Simulation summary

compound; space group; system; theory; remark; result; measured
ZrTi2SnS8; P2/m; -; r²SCAN+D3(BJ); -; "cell parameter a 6.147 Å; b-axis length 3.545 Å; unit-cell parameter c 11.63 Å"; -
TiCoGe; P31m; -; DFT-r2SCAN; doubtful: the run may have ended in a false, metastable or unconverged electronic or spin state; "cell parameter a 6.203 Å; unit-cell parameter c 3.664 Å"; -
Ca1 O2; C2/c, monoclinic; -; DFT-HSE06; -; "cell parameter a 7.106 Å; b-axis length 3.566 Å; unit-cell parameter c 6.687 Å; ρ_calc 3.220 g/cc; mean nearest-neighbour distance 1.775 Å; lattice parameter β (conventional cell) 118.7 °"; Ca1 O2 (I4/mmm): density 3.23 g/cm³
Pb2 Sr1 Te3; C2/m, monoclinic; -; DFT-HSE06; -; "cell parameter a 8.063 Å; b-axis length 4.656 Å; unit-cell parameter c 11.43 Å; ρ_calc 6.848 g/cc; mean nearest-neighbour distance 3.285 Å; average bond length from Te to its 6 closest atoms 3.295 Å"; -
Mo1 S8 W2 Zr1; Pmm2, orthorhombic; -; r²SCAN+rVV10; -; "cell parameter a 3.251 Å; b-axis length 12.34 Å; unit-cell parameter c 5.695 Å; ρ_calc 5.898 g/cc; mean nearest-neighbour distance 2.429 Å; average bond length from Zr to its 6 closest atoms 2.522 Å"; -
Cu1 Mo4 Nb5; P4/mmm, tetragonal; -; DFT-r2SCAN; -; "cell parameter a 3.234 Å; unit-cell parameter c 15.64 Å; ρ_calc 9.254 g/cc; mean nearest-neighbour distance 2.763 Å; minimum nearest-neighbour distance 2.724 Å"; -
Te4 Zr5; I4/m, tetragonal; Se atom occupying a Te lattice site, 1 in 12; DFT-r2SCAN; -; "cell parameter a 10.83 Å; unit-cell parameter c 3.860 Å; average distance from the dopant site to its 6 nearest neighbors 2.825 Å; ΔV/V (per-atom volumes) -1.059 %"; -
Bi1 Ga1 Sn1 Te1; R3m, rhombohedral; P atom occupying a Sn lattice site, 1 in 7; r²SCAN+D3(BJ); -; "cell parameter a 4.253 Å; unit-cell parameter c 25.43 Å; average distance from the dopant site to its 4 nearest neighbors 2.595 Å; ΔV/V (per-atom volumes) -2.459 %"; -
La2 Pt3 Sn4 Zn1; P-4m2, tetragonal; -; DFT-r2SCAN; -; "cell parameter a 4.556 Å; unit-cell parameter c 10.98 Å; ρ_calc 10.23 g/cc; mean nearest-neighbour distance 2.814 Å; average bond length from Zn to its 4 closest atoms 2.702 Å"; -
Fe1 Ge4 Pt3 Y2; P-4m2, tetragonal; Pd atom occupying a Pt lattice site (4-fold site), 1 in 12; DFT-r2SCAN; -; "cell parameter a 4.119 Å; unit-cell parameter c 10.46 Å; average distance from the dopant site to its 4 nearest neighbors 2.441 Å; ΔV/V (per-atom volumes) -0.018 %"; -
Ba3 Ni1 O9 Ru2; P-3m1, trigonal; Fe atom occupying a Ru lattice site, 1 in 4; DFT-r2SCAN; not the ground state; "cell parameter a 5.645 Å; unit-cell parameter c 6.923 Å; average distance from the dopant site to its 6 nearest neighbors 1.921 Å; ΔV/V (per-atom volumes) -1.738 %"; -
Ba1 Ga5 Sc4; P4/mmm, tetragonal; -; DFT-r2SCAN; -; "cell parameter a 3.474 Å; unit-cell parameter c 17.42 Å; ρ_calc 5.256 g/cc; mean nearest-neighbour distance 2.957 Å; average bond length from Ba to its 14 closest atoms 3.528 Å"; -
Sr3CaZn2; P4mm; -; DFT-r2SCAN; -; "cell parameter a 3.890 Å; unit-cell parameter c 14.09 Å; ρ_calc 3.377 g/cc; mean nearest-neighbour distance 3.302 Å; minimum nearest-neighbour distance 3.206 Å"; -
Co2 Mo1 Si3 Ti3; Amm2, orthorhombic; Mn atom occupying a Ti lattice site (site 2 of 2), 1 in 12; DFT-r2SCAN; -; "cell parameter a 3.455 Å; b-axis length 10.74 Å; unit-cell parameter c 6.519 Å; average distance from the dopant site to its 11 nearest neighbors 2.721 Å; ΔV/V (per-atom volumes) -0.336 %"; -
As2 La2 Rh1; P63/mmc, hexagonal; Ru atom occupying a Rh lattice site, 1 in 6; DFT-r2SCAN; -; "cell parameter a 4.258 Å; unit-cell parameter c 15.93 Å; average distance from the dopant site to its 3 nearest neighbors 2.494 Å; ΔV/V (per-atom volumes) -0.122 %"; -
Hf1 Pt3 Se6 Te2; P3m1, trigonal; -; r²SCAN+D3(BJ); -; "cell parameter a 3.809 Å; unit-cell parameter c 22.23 Å"; -
Pd3 Sn4; C2/m, monoclinic; -; DFT-PBEsol; -; "cell parameter a 7.352 Å; b-axis length 4.255 Å; unit-cell parameter c 9.610 Å; ρ_calc 9.070 g/cc; mean nearest-neighbour distance 2.699 Å; average bond length from Pd to its 8 closest atoms 2.756 Å"; -
Ga7P2As5; I-4m2; -; DFT-r2SCAN; -; "cell parameter a 3.964 Å; unit-cell parameter c 39.22 Å"; -
Au4 Ba2 Ga3 Sb1; C222, orthorhombic; Ca atom occupying a Ba lattice site, 1 in 6; DFT-PBEsol; -; "cell parameter a 6.583 Å; b-axis length 6.608 Å; unit-cell parameter c 10.48 Å; average distance from the dopant site to its 18 nearest neighbors 3.533 Å; ΔV/V (per-atom volumes) -1.346 %"; -
Ga2 Ge1 Mn2; P-3m1, trigonal; -; DFT-r2SCAN; -; "cell parameter a 4.160 Å; unit-cell parameter c 5.091 Å"; -
Co1 Pt3; I4/mmm, tetragonal; Ir atom occupying a Co lattice site, 1 in 8; DFT-PBEsol; -; "cell parameter a 3.832 Å; unit-cell parameter c 7.723 Å; average distance from the dopant site to its 12 nearest neighbors 2.739 Å; ΔV/V (per-atom volumes) 0.751 %"; -
Cd1 Pb2 Sn1 Te4; P4mm, tetragonal; Cl atom occupying a Te lattice site (next to 1 Cd, 1 Pb and 4 Sn), 1 in 16; DFT-r2SCAN; -; "cell parameter a 4.521 Å; unit-cell parameter c 12.76 Å; average distance from the dopant site to its 6 nearest neighbors 3.236 Å; ΔV/V (per-atom volumes) -0.053 %"; -
Ir1 Sc6 Te2; P31m, trigonal; Sn atom occupying an Ir lattice site, 1 in 6; DFT-r2SCAN; -; "cell parameter a 7.746 Å; unit-cell parameter c 3.868 Å; average distance from the dopant site to its 9 nearest neighbors 2.923 Å; ΔV/V (per-atom volumes) 0.952 %"; -
spinel CdIn2O4; Fd-3m, cubic; Cu atom occupying an In lattice site, 1 in 8; DFT-HSE06; -; "cell parameter a 9.113 Å; average distance from the dopant site to its 6 nearest neighbors 2.039 Å; ΔV/V (per-atom volumes) -2.513 %"; -